Crystal, Space group, System, Method, Remark, Result
cubic boron monoarsenide, -, "substitutional zinc on the boron site, energetically preferred configuration in each charge state", r2SCAN meta-GGA, not checked against measurements, "lowest eigenvalue of the elastic dipole tensor in charge state 0 (positive for lattice expansion) 7.4 eV; median of the three elastic dipole tensor eigenvalues for the defect with charge 0 (positive when the crystal tends to expand) 15.2 eV; highest principal component of the elastic dipole tensor, P_max (charge state 0, positive for expansion of the host) 15.2 eV"
rutile SnO2, -, "Ta–Zn complex (Ta_Sn–Zn_Sn), ground-state configuration in each charge state", HSEsol, not checked against measurements, "lowest principal value of the force dipole tensor at defect charge q = -1, Fermi level at the top of the valence band (positive when it dilates the crystal) -3.2 eV; elastic dipole tensor, middle principal component, q = -1, EF at VBM, positive if the defect expands the lattice -2.0 eV; maximum eigenvalue of the elastic dipole tensor Pij for q = -1 and EF = E_VBM (positive = expansive) 1.8 eV"
ordered Hf0.5Zr0.5O2, "Pc, monoclinic", "Al–Ta complex (Al_Zr–Ta_Hf), ordered alloy, lowest-energy configuration for each charge state", HSE06 hybrid DFT, not checked against measurements, "lowest principal value of the force dipole tensor at defect charge q = -2, Fermi level at the top of the valence band (positive when it dilates the crystal) -4.7 eV; elastic dipole tensor, middle principal component, q = -2, EF at VBM, positive if the defect expands the lattice 0.0 eV; maximum eigenvalue of the elastic dipole tensor Pij for q = -2 and EF = E_VBM (positive = expansive) 9.9 eV"
AlN, -, "Hf–Ti complex (Hf_Al–Ti_Al), ground-state configuration in each charge state", r2SCAN meta-GGA, not checked against measurements, "lowest eigenvalue of the elastic dipole tensor in charge state 0 (positive for lattice expansion) 13.8 eV; median of the three elastic dipole tensor eigenvalues for the defect with charge 0 (positive when the crystal tends to expand) 16.4 eV; highest principal component of the elastic dipole tensor, P_max (charge state 0, positive for expansion of the host) 24.4 eV"
wurtzite ZnO, P63mc, "Ir on Zn's site, in its lowest form at each charge", HSE06 hybrid DFT, not checked against measurements, "lowest principal value of the force dipole tensor at defect charge q = +3, Fermi level at the top of the valence band (positive when it dilates the crystal) 11.8 eV; elastic dipole tensor, middle principal component, q = +3, EF at VBM, positive if the defect expands the lattice 18.6 eV; maximum eigenvalue of the elastic dipole tensor Pij for q = +3 and EF = E_VBM (positive = expansive) 18.6 eV"
monoclinic HfO2, "P2_1/c, monoclinic", "Si–Si complex (Si_Hf–Si_Hf), ground-state configuration in each charge state", DD-r2SCAN, not checked against measurements, "lowest eigenvalue of the elastic dipole tensor in charge state 0 (positive for lattice expansion) -15.9 eV; median of the three elastic dipole tensor eigenvalues for the defect with charge 0 (positive when the crystal tends to expand) -10.3 eV; highest principal component of the elastic dipole tensor, P_max (charge state 0, positive for expansion of the host) 4.4 eV"
4H-SiC, -, "O–Ti complex (O_C–Ti_Si), ground-state configuration in each charge state", r2SCAN meta-GGA, the spin is unsure; not checked against measurements, "lowest eigenvalue of the elastic dipole tensor in charge state 0 (positive for lattice expansion) 0.6 eV; median of the three elastic dipole tensor eigenvalues for the defect with charge 0 (positive when the crystal tends to expand) 2.5 eV; highest principal component of the elastic dipole tensor, P_max (charge state 0, positive for expansion of the host) 22.8 eV"
ZrSiO4, "I4_1/amd, tetragonal", "Li at an interstitial site (Li_i), in the lowest-energy configuration along its migration path", r2SCAN meta-GGA, not checked against measurements, "lowest principal value of the force dipole tensor at defect charge q = +1, Fermi level at the top of the valence band (positive when it dilates the crystal) 1.7 eV; elastic dipole tensor, middle principal component, q = +1, EF at VBM, positive if the defect expands the lattice 6.0 eV; maximum eigenvalue of the elastic dipole tensor Pij for q = +1 and EF = E_VBM (positive = expansive) 7.4 eV"